Calculated properties

We ran RPBE//r2SCAN+rVV10 on the ligand transfer F* + Zn(C2H5)2 → C2H5* + ZnF(C2H5), which hands C2H5 to a top Al atom (originally bonded to 5 F) on five-coordinate site of α-AlF3(01-12) (1.92 nm² surface cell) (remark: not checked against measurements; the product has a lower form) and found that its reaction energy at infinite separation of both reactants and products is 1.85 eV and its desorption energy of the gaseous reaction product is 0.78 eV.
We ran r2SCAN with a full core hole on an O atom (of a hydroxyl; neighbours Zn at 2.01 Å (which has 4 O), In at 2.21 Å (5 O), Zn at 2.23 Å (4 O); H at 0.971 Å; 0.97 Å from the defect) at interstitial H (charge +1; as a hydroxyl; nearest metals Zn at 2.4 Å, In at 2.5 Å, Zn at 2.6 Å, Ga at 2.8 Å and Zn at 3.5 Å) in amorphous In-Ga-Zn-O (In:Ga:Zn = 1:3:2) (broadening width 1 eV, energies corrected to reproduce the experimental peak in ZnO) (remark: such values missed their lab check; a learned potential made the glass) and found that its leading-edge position of the O K-edge XAS at σ_abs = 0.25 Mb is 533.45 eV, its normalized first moment of the O K-edge XAS spectrum over 528–548 eV is 539.32 eV, its O K-edge NEXAFS peak position (1st of 2) is 536.2 eV and its photon energy of O K-edge absorption peak 2 of 2 is 542.2 eV.
When an ordered monolayer of the carboxylic acid C8H8O2 (R-COOH → RCOO* + ½ H2, R = benzyl) on bare Rh(111) surface (1-molecule cell, 3.22 molecules/nm²) is calculated with rev-vdW-DF2 (remark: this kind of calculation missed its lab check), the monolayer height, measured from the uncoated surface's highest atom to the molecules' highest atom with H omitted is 6.3 Å.
We ran r2SCAN on the Be–P complex (Be_Ga–P_N) in wurtzite gallium nitride (charge 0, Cs symmetry, atom: the defect's Be, with 3 N and 1 P as neighbours) and found that its largest principal self-force constant with all other atoms frozen is 11.7 eV/Å², its on-site force constant along the intermediate principal axis (all other atoms fixed) is 11.3 eV/Å² and its smallest eigenvalue of the on-site force-constant matrix with all other atoms held fixed is 9.93 eV/Å².
We ran r2SCAN on a Zn atom (bonded to 3 O; to 4 O without the defect; 1.77 Å from the defect) at an O vacancy (charge 0; the missing O was bonded to 1 In, 1 Ga and 2 Zn; nearest metals Ga at 1.3 Å, Zn at 1.8 Å, Zn at 1.9 Å, In at 2.4 Å and In at 3.3 Å) in amorphous In-Ga-Zn-O (In:Ga:Zn = 2:3:1) (remark: such values missed their lab check; a learned potential made the glass) and found that its electric quadrupole interaction constant C_Q(⁶⁷Zn) is 11.8 MHz and its electric-field-gradient (EFG) asymmetry η is 0.60.
We ran DD-r2SCAN on substitutional Ta on the Ga site (Ta_Ga) in zinc blende gallium arsenide (total spin moment of 0 μB in the +2 charge state and 1 μB in the +1 charge state) and found that its total mass-weighted distortion ΔQ (+2/+1) is 1.34 amu^½ Å and its ΔR_max between charge states +2 and +1 is 0.04 Å.
When a single Hf adatom at a B step (with a triangular microfacet) of Pd(111) is calculated with RPBE (remark: the adatom is metastable, as it's lower once it enters or rearranges the surface; the slab's magnetism may be an artefact), the relative energy of the lower-edge step site (terrace = 0) is -1.233 eV.
We ran DD-RSH-CAM on Sc on Zr's site in ZrO2 (space group P42/nmc) (remark: less sure for a partly filled d or f shell; this method missed its lab check) and found that its transition level (1+/1-) above E_v is 2.14 eV.
When wurtzite AlN(0001) sandwiched between short-circuited Ru(0001) electrodes (8 cation planes thick, hcp Ru strained to fit the film, abrupt single-domain model, with 1 N added for each outermost cation at its top interface, polarized away from the top interface) is calculated with r2SCAN+rVV10 (remark: not checked against measurements; includes any change in the interface's reconstruction), the ΔE(stoichiometric → N-rich interface), with N taken from N2 at 0 K, uncorrected is 0.79 eV per N added.
When an O atom (bonded to C) of intact adsorbed Co(CO)3(NO) on clean Ru(0001) surface (adsorption density 0.99 nm⁻²) is calculated with r2SCAN on r2SCAN+rVV10 geometries (remark: partly dissociated, with a bond stretched by over 18%), the Bader atomic charge q(O) in the electronic ground state is -1.11 e.
We ran optB88-vdW//rev-vdW-DF2 on the reaction CH3OH* → CH2OH* + H* on Mo(321) precovered with 10.8 F per nm² (1.11 nm² cell) (remark: the same calculation in rev-vdW-DF2 missed its lab check on clean surfaces' barriers) and found that its activation energy from the adsorbed reactant is 1.20 eV, its activation energy of the reverse reaction from the separately adsorbed products is 0.50 eV, its transition-state energy referenced to the vapor-phase reactant is 0.49 eV and its transition-state energy relative to that on the clean surface, both referenced to the gas phase is 0.79 eV.
When polar orthorhombic (Pca21) Hf0.5Zr0.5O2 with Ce on 12.5% of the cation sites ((001) film at +2% biaxial strain, one quasi-random Hf14Zr14Ce4O64 cell, uniform polarization reversal with oxygen crossing the cation planes, through Pbcm) is calculated with r2SCAN (remark: not checked against measurements), the activation barrier for ferroelectric switching is 171.2 meV per formula unit, the E_reversed − E_initial (dopants fixed in place) is 0.0 meV per formula unit and the ferroelectric polarization P_s along c, half of the total reversal 2P_s is 76.0 μC/cm².
We ran r2SCAN+rVV10 on the band of the O-H stretch of OH bonded to Hf (one mode per cell) at the reacting site after the step Hf-O-H* + ZnEt2 → Hf-O-ZnEt* + C2H6 (earlier: HfCl4 binds at O-H and loses Cl as HCl, then H2O replaces the grafted group's Cl with OH, releasing HCl (three times)) on alpha-cristobalite SiO2 (101) surface carrying 4.9 × 10¹⁴ single silanols/cm² (cell area 1.6 nm²) (remark: not checked against measurements; the product may have lower forms) and found that its absolute IR intensity A per cell (E-field perpendicular to the surface) is 17 km/mol.
When a Cl atom (bonded to W; Cl-W 2.27 Å) of intact adsorbed WOCl4 on clean α-Al2O3(0001) surface (adsorption density 0.73 nm⁻²) is calculated with r2SCAN on r2SCAN+rVV10 geometries (remark: partly dissociated, with a bond stretched by over 18%; at best metastable, as a reacted form is lower; a bond of the surface opens; less sure, as electrons probably drifted into a level that the hole pulls down), the atoms-in-molecules (AIM) charge on Cl with the core vacancy present and its charge counted is 0.12 e and the adsorbate Bader electron gain in the core-hole state (overstates charge transfer) is 0.25.
We ran collision-limit rate theory on CCSD(T)//ωB97X-D3(BJ) on the protonolysis reaction ScBr2Cl(g) + HCl(g) → ScBrCl2(g) + HBr(g) (remark: the same calculation in ωB97M-V missed its lab check on rates; no saddle was found, and the real rate may be far lower) and found that its log10 of the upper-bound bimolecular rate constant in cm³/(molecule·s) at 100 °C (high-pressure limit) is -9.9, its log10 of the upper-bound bimolecular rate constant in cm³/(molecule·s) at 200 °C (high-pressure limit) is -9.8, its log10 of the upper-bound bimolecular rate constant in cm³/(molecule·s) at 300 °C (high-pressure limit) is -9.7 and its log10 of the upper-bound bimolecular rate constant in cm³/(molecule·s) at 400 °C (high-pressure limit) is -9.7.
When an interstitial Ta atom (Ta_i) in magnesium zinc selenide MgZn7Se8 (space group F-43m) (chemically ordered alloy) is calculated with DD-RSH-CAM (remark: a lower state may be missing; a charge may not be stable; a further charge may be stable; this method missed its lab check), the most positive stable charge is 5 e.
We ran r2SCAN+rVV10 on r2SCAN geometries on an extra Sr atom in hydrogenated amorphous silicon, with 10% H (charge 0, mean over cells' lowest sites) (remark: not checked against measurements; a learned potential made the glass; the glass settled further in some cells) and found that its solution energy with bulk strontium as the reference state is -2.10 eV and its incorporation energy relative to an isolated Sr atom is -4.07 eV.
We ran ωB97M-V//ωB97X-D3(BJ) on the reactant-side complex (gas-phase oxidative addition, CoCl2 + H2O → CoH(OH)Cl2) (on the quartet potential energy surface) (remark: not checked against measurements) and found that its relative enthalpy at 298 K (vs. separated reactants) is -76.1 kJ/mol.
We ran LAK on r2SCAN geometries on a Zn atom (neighbours O at 1.96, 1.97, 2.04 and 2.05 Å; nearest metal In at 3.13 Å; 5.34 Å from the defect) at an O vacancy holding one H (charge 0; as H on metal; the missing O was bonded to 2 In and 1 Ga; nearest metals In at 1.7 Å, In at 2.1 Å, Ga at 2.9 Å, Zn at 3.0 Å and Ga at 3.1 Å) in a-InGaZnO4 at a low density of 5.53 g/cm³ (remark: not checked against measurements; a learned potential made the glass; it may ionize in a larger cell; the isotropic part lacks core polarization; this form is never the stable one in HSE06) and found that its isotropic value of the ⁶⁷Zn hyperfine A tensor is 14.6 MHz, its smallest-magnitude principal value of the ⁶⁷Zn hyperfine tensor is 13.6 MHz, its ⁶⁷Zn hyperfine principal value (intermediate in magnitude) is 14.0 MHz and its zinc-67 principal hyperfine parameter A of largest magnitude is 16.2 MHz.
When a Ga atom (neighbours O at 1.83, 1.83 and 1.86 Å; H at 1.56 Å; nearest metal Ga at 3.13 Å; 1.56 Å from the defect) at an O vacancy holding one H (charge +1; as H on metal; the missing O was bonded to 2 In and 2 Ga; nearest metals Ga at 1.6 Å, In at 2.2 Å, In at 2.3 Å, Ga at 2.6 Å and Ga at 3.6 Å) in indium gallium oxide (amorphous, 1 In per 1 Ga) is calculated with r2SCAN ΔSCF (remark: not checked against measurements; a learned potential made the glass; without the cell's charged background, about 0.2 eV higher per unit of positive charge), the Ga 2p core-level shift (CLS) from the mean Ga binding energy in the pristine film is 0.04 eV.
When a freestanding 0.63-nm-diameter nanowire oriented along the [110] direction of Os-Al compound Os2Al3 (space group I4/mmm) (10-atom Al6Os4 repeat unit) is calculated with r2SCAN (remark: not checked against measurements; magnetic here, unlike the bulk, perhaps spuriously), the excess energy with respect to bulk at 0 K is 1.373 eV atom⁻¹ and the excess energy per unit nominal surface area at 0 K is 2.53 J/m².
We ran PBEsol on grain-boundary diffusion of W along the Σ11 (113)[1-10] symmetric tilt boundary of fcc Ir (remark: the same calculation in r2SCAN missed its lab check) and found that its substitutional W energy relative to the most stable W site there is 0.00 eV and its ΔE(W_Ir–V_Ir) vs. the lowest-energy W configuration there is 1.68 eV.
We ran ωB97M-V/SMD//B3LYP-D4 on the aqueous cleavage of the Sn-O bond of SnF3-OSi(OH)3 (a cluster model of a silicate of Sn) by H2O2 (keeping its O-O bond) (3 further explicit waters, etchant at 1 mol/L, a path on which the metal first binds the new group) (remark: this method missed its lab check; includes the metal's uptake of water; the metal may hold too few waters; forms with a further bridge, which can be much lower, were left out) and found that its electronic energy of the product complex relative to the isolated reactants is -165.9 kJ/mol.
We ran B3LYP-D4/C-PCM with no outer waters on [Fe(C3H4N2)2(OH)(H2O)3]²⁺ in aqueous solution (octahedral, sextet, ligand bound by 2 ring N, protonated at ring N ×2; ligand, in any protonation state: imidazole) and found that its highest normal-mode frequency (harmonic) is 3824 cm-1.